DFT results

Crystal	Symmetry	System	Theory	on-site force constant along the stiffest axis (all other atoms fixed) [eV/Å²]	Middle eigenvalue of the on-site force-constant matrix with all other atoms held fixed [eV/Å²]	Smallest eigenvalue of the on-site force-constant matrix with all other atoms held fixed [eV/Å²]
cubic Y2O3	Ia-3	N on O's site next to Si on Y's site, charge +4, C1 symmetry, atom: the defect's N, with 2 O, 1 Si and 2 Y as neighbours	r²SCAN	34.5	16.1	14.5